Within r2SCAN meta-GGA, the (21-31) surface of BaFe2Al9 (space group P6/mmm) is found to have a work function of 3.85 eV. an Au6Cu5(112) slab (space group #71) was studied in r2SCAN meta-GGA, where its work function equals 4.82 eV. Within DFT (PBEsol), an ordered Hf0.8Zr0.2N(100) slab (space group #87) is found to have a work function of 2.55 eV. The (10-10) surface of YbMn2Sb2 (space group P-3m1) was studied in r2SCAN meta-GGA, where its work function equals 3.24 eV.